First-principles data

InGaZnO4 (amorphous), Ga atom (bonded to 4 O; 3.59 Å from the defect) at an O vacancy holding one H (charge +1; as H on metal; the missing O was bonded to 3 In and 1 Ga; nearest metals In at 2.2 Å, Ga at 2.3 Å, In at 2.3 Å, In at 2.7 Å and Ga at 3.6 Å) | LAK on r2SCAN geometries (remark: such values missed their lab check; a learned potential made the glass) | ⁷¹Ga quadrupolar coupling constant C_Q: -9.3 MHz
non-crystalline In-Ga oxide of metal composition In:Ga = 3:1, Ga atom (bonded to 5 O; 4.00 Å from the defect) at interstitial H (charge +1; as a hydroxyl; nearest metals Ga at 2.4 Å, In at 2.5 Å, Ga at 2.5 Å, In at 2.6 Å and In at 3.3 Å) | LAK on r2SCAN geometries (remark: such values missed their lab check; a learned potential made the glass) | ⁷¹Ga quadrupolar coupling constant C_Q: -14.7 MHz
non-crystalline Ga-Zn oxide of metal composition Ga:Zn = 2:1, Ga atom (bonded to 4 O and 1 H; to 4 O without the defect; 1.86 Å from the defect) at interstitial H (charge -1; as H on metal; nearest metals Ga at 1.6 Å, Ga at 1.9 Å, Ga at 2.6 Å, Zn at 2.7 Å and Zn at 3.2 Å) | LAK on r2SCAN geometries (remark: such values missed their lab check; a learned potential made the glass; usually not the lowest form at this charge; the sign means little, as η is near 1) | ⁷¹Ga quadrupolar coupling constant C_Q: 26.9 MHz
amorphous mixed oxide of indium, gallium and zinc in the atomic proportions 2:2:1, Ga atom (bonded to 4 O at 1.84 to 1.91 Å), non-defective cell, melt-quench realization 2 | r²SCAN (remark: such values missed their lab check; a learned potential made the glass) | ⁷¹Ga quadrupolar coupling constant C_Q: 15.8 MHz | asymmetry parameter η of the electric field gradient tensor: 0.67
amorphous In-Ga oxide (In:Ga = 1:5), Ga atom (bonded to 5 O at 1.84 to 2.10 Å), defect-free, quenched sample 1 | r²SCAN (remark: such values missed their lab check; a learned potential made the glass) | ⁷¹Ga quadrupolar coupling constant C_Q: -17.1 MHz | asymmetry parameter η of the electric field gradient tensor: 0.43
non-crystalline In-Ga oxide of metal composition In:Ga = 1:2, Ga atom (neighbours O at 1.83, 1.93, 1.93 and 2.34 Å; H at 1.53 Å; nearest metal Ga at 3.00 Å; 1.53 Å from the defect) at an O vacancy holding one H (charge -1; as H on metal; the missing O was bonded to 1 In and 3 Ga; nearest metals In at 2.0 Å, Ga at 2.1 Å, Ga at 2.2 Å, Ga at 2.4 Å and Ga at 3.2 Å) | r²SCAN (remark: such values missed their lab check; a learned potential made the glass; metals trap two of the electrons, and in HSE06 such forms are almost never as stable as charge +1) | ⁷¹Ga quadrupolar coupling constant C_Q: -35.8 MHz | asymmetry parameter η of the electric field gradient tensor: 0.25
amorphous Ga-Zn oxide (Ga:Zn = 1:2), Ga atom (bonded to 4 O; 3.89 Å from the defect) at interstitial H (charge -1; as H on metal; nearest metals Zn at 1.6 Å, Zn at 1.7 Å, Zn at 2.9 Å, Ga at 3.0 Å and Zn at 3.2 Å) | LAK on r2SCAN geometries (remark: such values missed their lab check; a learned potential made the glass; usually not the lowest form at this charge) | ⁷¹Ga quadrupolar coupling constant C_Q: -9.8 MHz
amorphous mixed oxide of indium, gallium and zinc in the atomic proportions 4:2:3, Ga atom (with a share of the trapped electrons; neighbours O at 1.86, 1.89 and 1.90 Å; nearest metal In at 2.69 Å; 1.5 Å from the defect) at an O vacancy (charge 0; the missing O was bonded to 1 In, 1 Ga and 1 Zn; nearest metals Ga at 1.5 Å, In at 1.7 Å, Zn at 2.3 Å, In at 3.2 Å and Zn at 3.4 Å) | LAK on r2SCAN geometries (remark: such values missed their lab check; a learned potential made the glass; the sign means little, as η is near 1) | ⁷¹Ga quadrupolar coupling constant C_Q: -13.7 MHz | asymmetry parameter η of the electric field gradient tensor: 0.91